DFT results

When Y in place of Zr paired with a vacancy of O at the 180° domain wall on (100) in polar orthorhombic (Pca21) ZrO2 (with the tetragonal pattern reversed and the polar layers in register, charge +1, defect at (0, 0, 0) and (0.25, -0.25, -0.25) of the non-polar parent's cell, 3-fold O site, one defect per 51 Å² of wall, wall moving with oxygen crossing the cation plane) is calculated with LDA on r2SCAN+rVV10 geometries (remark: not checked against measurements; the wall slides freely from some places; a well on the path isn't counted; uncorrected for its images' field, which can attract the wall), the overall barrier to wall passage through the defect, lower-barrier direction is 0.977 eV and the overall activation energy for the domain wall to cross the defect, harder direction is 1.124 eV.

We ran r2SCAN on r2SCAN+rVV10 geometries on an Al_Hf–V_O pair at the 180° domain wall lying in the (100) plane of the polar o-phase (Pca2₁) of Hf0.5Zr0.5O2 (with the tetragonal pattern reversed and the polar layers in register, cations ordered in planes that alternate along c, charge +1, defect at (0, 0, 0) and (-0.25, -0.25, 0.25) of the non-polar parent's cell, 3-fold O site, one defect per 51 Å² of wall, wall moving with oxygen crossing the cation plane) (remark: not checked against measurements; the wall slides freely from some places; a well on the path isn't counted; uncorrected for its images' field, which can attract the wall) and found that its overall barrier to wall passage through the defect, lower-barrier direction is 0.926 eV and its overall activation energy for the domain wall to cross the defect, harder direction is 1.085 eV.

When ferroelectric Pca21 HfO2 with the La_Hf–V_O pair at a head-to-tail 90° (011) domain wall (a twin that exchanges b and c, by the operation (a,c,b), charge +1, defect at (0.5, 0, 0.5) and (0.25, -0.25, 0.75) of the non-polar parent's cell, 3-fold O site, one defect per 74 Å² of wall, wall moving with oxygen staying in its cation tetrahedron) is calculated with r2SCAN+rVV10 (remark: not checked against measurements; the periodic cell distorts the wall's potential step; the wall slides freely from some places; only estimated from the clean wall's barrier; uncorrected for its images' field, which can attract the wall), the overall barrier to wall passage through the defect, lower-barrier direction is 0.965 eV and the overall activation energy for the domain wall to cross the defect, harder direction is 1.291 eV.

When Sc in place of Al paired with Sc in place of Al at the 180° domain wall on (11-20) in wurtzite AlN (the armchair inversion boundary, charge 0, defect at (0.333, 0.667, 0) and (-0.333, 0.333, -0.5) of the non-polar parent's cell, one defect per 107 Å² of wall, wall moving held flat) is calculated with HSE06 on r2SCAN+rVV10 geometries (remark: not checked against measurements), the overall barrier to wall passage through the defect, lower-barrier direction is 2.134 eV, the overall activation energy for the domain wall to cross the defect, harder direction is 2.151 eV and the clean-wall barrier for an equal wall area is 2.017 eV.

When a vacancy of oxygen at the 180-degree domain wall on (100) in polar orthorhombic (Pca21) Hf0.5Zr0.5O2 (with the tetragonal pattern kept and the polar layers in register, cations ordered in planes that alternate along c, charge +2, defect at (0.25, 0.75, 0.25) of the non-polar parent's cell, 3-fold O site, one defect per 51 Å² of wall, wall moving with oxygen staying in its cation tetrahedron) is calculated with PBEsol on r2SCAN+rVV10 geometries (remark: not checked against measurements; the defect changes its form as the wall passes; a layer can be half reversed, so the wall's places are only nominal; the periodic cell distorts the wall's potential step; the wall slides freely from some places; the fixed cell favours places midway through a step; depends on the cell's width; a well on the path isn't counted; uncorrected for its images' field, which can attract the wall), the overall barrier to wall passage through the defect, lower-barrier direction is 0.995 eV and the overall activation energy for the domain wall to cross the defect, harder direction is 1.051 eV.

When Fe in place of Ti paired with a vacancy of O at the head-to-tail 90° domain wall on (101) in tetragonal PbTiO3 (charge +1, defect at (0.5, 0.5, 0.5) and (0, 0.5, 0.5) of the non-polar parent's cell, one defect per 89 Å² of wall) is calculated with r2SCAN on r2SCAN+rVV10 geometries (remark: not checked against measurements; the periodic cell distorts the wall's potential step; uncorrected for its images' field, which can attract the wall; a lower bound), the overall barrier to wall passage through the defect, lower-barrier direction is 0.177 eV and the overall activation energy for the domain wall to cross the defect, harder direction is 0.313 eV.

We ran PBEsol on r2SCAN+rVV10 geometries on Y dopant on the Hf site at the 180° (010) domain wall in orthorhombic Pca2_1 HfO2 (with the tetragonal pattern kept and the polar layers in register, at -1% biaxial strain across the polar axis, charge -1, defect at (0, 0, 0) of the non-polar parent's cell, one defect per 53 Å² of wall, wall moving with oxygen staying in its cation tetrahedron) (remark: not checked against measurements; uncorrected for its images' field, which can attract the wall) and found that its overall barrier to wall passage through the defect, lower-barrier direction is 0.406 eV and its overall activation energy for the domain wall to cross the defect, harder direction is 0.510 eV.